1. NaTlHgF6 (No. 102): DFT (r2SCAN) formation energy from the elements -2.09 eV/atom
2. SrPd7Sn2P2 (No. 12): DFT (r2SCAN) formation energy from the elements -0.59 eV/atom